Calculated properties

Pu2Zn3Ga (R-3m, no. 166) by TM (remark: doubtful: it includes the strain energy of another functional's geometry) -> energy of mixing from PuZn2 and PuGa2 in the Fd-3m structure -21.86 meV/atom